Calculations on the (001) face of Ta₇N₉ (tantalum nitride) [No. 71] with r2SCAN yield a surface energy γ of 1.37 J/m².